## an As vacancy near the interface of Al2O3 on cation-terminated In0.5Ga0.5As(001), 1.9 Å into the In0.5Ga0.5As from interface 2, the lower cation-terminated (001) face of In0.5Ga0.5As against Al2O3, at a site bonded to 2 Ga + 2 In
HSE06 results
remark: one site in one model; the defect moves or rebonds away from this site; this method missed its lab check
Fermi contact coupling of 115In at the atom carrying the most spin, charge state +2: 3483.3 MHz

## amorphous indium gallium zinc oxide with an atomic ratio of In:Ga:Zn = 1:2:1, O atom (bonded to 2 Ga and 1 Zn at 1.84 to 1.95 Å), no defects, quench #1
LAK on r2SCAN geometries results
remark: such values missed their lab check; a learned potential made the glass
oxygen-17 quadrupolar coupling C_Q: 4.60 MHz

## free pair of neutral krypton and lutetium atoms, lowest electronic state found, interaction energy divided by the bare nuclear Coulomb repulsion
scalar-relativistic r2SCAN results
remark: not checked against measurements
φ(r = 1.4 Å): 0.00167
φ(r = 1.5 Å): 0.00124
φ(r = 1.6 Å): 0.000921
φ(r = 1.8 Å): 0.000508
φ(r = 2 Å): 0.000279
φ(r = 2.2 Å): 0.000156

## Ni(EtCp)2 adsorbed on Ni/Si-terminated NiSi(111)
rev-vdW-DF2 results
shortest C–Si bond length between adsorbate and surface: 1.97 Å
largest C-C bond length inside the adsorbate: 1.55 Å
longest Ni-C bond length in the adsorbate: 2.16 Å